CuAuCdGeS3Te (space group P1, No. 1)
functional: HSE06
remark: doubtful: it includes the strain energy of another functional's geometry
energy of mixing from Cu2CdGeS3Te and Au2CdGeS3Te in the Cm structure: 5.462 meV/atom